Calculated properties

hexagonal lanthanum sesquioxide [P3̄m1], Zr_La-Va_O pair, charge 0, spin 1/2, on the O site with 4 La at a mean 2.39 Å, about Cs symmetry, nucleus: Zr with 4 O at 2.06 to 2.24 Å, part of the defect and with the most spin | DD-PBE0 on HSE06 geometries (remark: not checked against measurements; this charge is never the stable one) | e²qQ/h (⁹¹Zr): -78.7 MHz
Si(111)–Si₃N₄ interface, N vacancy (charge -1; 2.2 Å into the amorphous Si3N4 from the interface; nearest its centre are Si at 1.1 Å, Si at 1.6 Å and Si at 2.1 Å) in a stack | PBEsol on HSE06 geometries (remark: atoms' shifts narrowly missed their lab check; one small model of the interface) | defect-induced initial-state N 1s binding-energy shift for one atom 2.7 Å from the defect center (2nd highest value among 3 site types at that distance): -0.10 eV | defect-induced chemical shift of the nitrogen 1s binding energy (initial state, one atom, highest value among 3 environments at 2.7 Å from the defect centre): 0.08 eV | defect-induced N 1s BE shift in the initial-state approximation (one atom, 2.9 Å from the defect center): -0.20 eV | defect-induced N 1s BE shift in the initial-state approximation (one atom, 3.0 Å from the defect center): -0.73 eV | defect-induced Si 2p BE shift in the initial-state approximation (one atom, 3.3 Å from the defect center): -0.13 eV | defect-induced Si 2p BE shift in the initial-state approximation (one atom, 3.4 Å from the defect center): -0.18 eV
NbSi₂ (niobium disilicide) [P6₂22], unsupported Ø 0.48 nm nanowire with [0001] axial orientation, made, 8 atoms per unit cell, composition Nb₃Si₅ | RPBE on rescaled r2SCAN geometries (remark: partly reconstructed from the ideal cut) | Fermi-level DOS per atom: 0.319 states/(eV atom)
beta-trisilicon tetranitride, Agᵢ, charge -2, spin 1/2, about Cs symmetry, nucleus: N with 4 Si at 1.75 to 1.93 Å, 1.92 Å from the atom with the most spin | HSE (remark: this charge is never the stable one) | isotropic part of the nitrogen-14 hyperfine tensor: 7.12 MHz | axial part b of the ¹⁴N hyperfine interaction (A∥ = a_iso + 2b): 4.41 MHz | ¹⁴N quadrupole coupling constant e²qQ/h: -1.15 MHz | asymmetry parameter of the electric-field-gradient (EFG) tensor: 0.62 | Voronoi spin population of the atom: 0.086 electrons | spin-up minus spin-down s occupation in the atom's PAW sphere: 0.003 electrons
LaCl₃ (101̄0), reaction La(NMe2)2* + Cl* → La vacancy + LaCl(NMe2)2(g) at a top La atom (originally bonded to 8 Cl), surface area of 1.96 nm² per cell | HSE06-D3(BJ)//r2SCAN+rVV10 (remark: not checked against measurements) | energy to desorb the etch product: 4.74 eV
ruthenium-doped 2H-WSe₂ (P63/mmc) at a doping level of 6.7×10²⁰ atoms/cm³ (4.17% W-site substitution), bulk vdW solid, neutral dopant array, undoped-host lattice parameters from r2SCAN+rVV10, site point group mm2, SOC off | r2SCAN on r2SCAN+rVV10 geometries (remark: not checked against measurements; another form is close in energy, and other methods may prefer it; other states lie between the host-like edges) | calculated minimum filled-to-empty band gap E_gap of the doped material across the Brillouin-zone sampling points: 0.398 eV
reaction Hf(MeCp)(NH3)* → Hf(MeCp)* + NH3* on Hf/N-terminated HfN(100) | optB88-vdW//rev-vdW-DF2 (remark: this method puts whole depositions too far uphill) | Δ_rE for separately adsorbed species: -0.31 eV
monoclinic HfO2 [P21/c], Ca on Hf's site next to N on O's site, in its lowest form at each charge | r²SCAN (remark: its two charges lie on unlike sites or axes; not checked against measurements) | trap level E_t − E_v (2+/+): 0.82 eV | shift per unit pressure of the (+2/+1) defect level measured from the valence band edge, E_T − E_V: 5 meV/GPa | pressure dependence of the (+2/+1) level depth below E_C, d(E_C − E_T)/dP: 1 meV/GPa
6-layer WSe₂ in the AbA/BcB/AbA/BcB/CaC/BcB stacking order, site order: bottom to top, uppercase = anion | DFT-LDA (remark: not checked against measurements) | lattice constant a (taken from the isolated layer and kept fixed): 3.252 angstrom | electrostatic potential difference (vacuum above minus vacuum below): -65.5 mV | out-of-plane 2D polarisation (positive upwards): -0.580 pC/m
metathesis reaction BHBr₂ + SiH₄ → BH₂Br + SiH₃Br in the gas phase | transition-state theory with Eckart tunneling on PBE0-D3(BJ)//ωB97X-D3(BJ) (remark: not checked against measurements) | log₁₀[k_∞(100 °C)/(cm³ molec⁻¹ s⁻¹)]: -21.4 | log₁₀[k_∞(200 °C)/(cm³ molec⁻¹ s⁻¹)]: -19.7 | log₁₀[k_∞(300 °C)/(cm³ molec⁻¹ s⁻¹)]: -18.5 | log₁₀[k_∞(400 °C)/(cm³ molec⁻¹ s⁻¹)]: -17.7
interstitial H near the GeO₂/Ge(001) interface, depth of 0.3 Å in amorphous GeO₂ from interface 2, 1 O neighbor(s) in charge state +1, 1 Ge neighbor(s) in charge state -1 | TASK (remark: one site in one model; shallow levels aren't counted) | single stable charge state over the full range of E_F in the Ge gap: 1 e
α-AlF₃(011̄2) at the hexacoordinated surface site, ligand transfer F* + SOCl2 → Cl* + SOFCl, which hands Cl to a top Al atom (originally bonded to 6 F), surface area of 1.92 nm² per cell | RPBE//r2SCAN+rVV10 (remark: not checked against measurements) | adsorption energy of the reactant in the initial state, negative when bound: -0.41 eV | overall reaction energy, separated reactants to separated products: 0.43 eV | reaction energy before product desorption, relative to the separated reactants: 0.35 eV | E_des of the gaseous product: 0.08 eV
amorphous In-Ga oxide (In:Ga = 1:1), O atom (bonded to 1 In and 2 Ga at 1.84 to 2.23 Å), defect-free, quenched sample 7 | HSE06 on r2SCAN geometries (remark: such values missed their lab check; a learned potential made the glass) | nuclear quadrupole coupling constant C_Q of ¹⁷O: 5.21 MHz
single nitrogen adatom supported on monolayer HfS₂ in the 1T phase | rev-vdW-DF2 (remark: not checked against measurements; the adatom is metastable, as it's lower once it enters or rearranges the surface) | atomic adsorption energy with respect to the isolated atom (negative means binding): -2.103 eV
3C-carborundum, P_Si-Hᵢ pair, 3C polytype, charge 0, C3v symmetry, local vibrational mode: the 3rd highest of 4 found about its light atoms, mostly of atoms other than the defect's H and P, 2-fold degenerate, in a phonon gap | PBEsol at r2SCAN's lattice (remark: its lab check passed, but had no case like this; the defect has a further local mode, which wasn't calculated) | vibrational frequency in the harmonic approximation: 707 cm-1
amorphous In-Ga oxide (In:Ga = 1:5), O atom (bonded to 3 Ga; 2.77 Å from the defect) at an O vacancy holding one H (charge +1; as H on metal; the missing O was bonded to 3 Ga; nearest metals Ga at 1.7 Å, Ga at 2.1 Å, Ga at 2.2 Å, Ga at 3.4 Å and Ga at 3.6 Å) | r²SCAN (remark: such values missed their lab check; a learned potential made the glass; the structure isn't a minimum in HSE06) | nuclear quadrupole coupling constant C_Q of ¹⁷O: 5.15 MHz | EFG tensor asymmetry: 0.21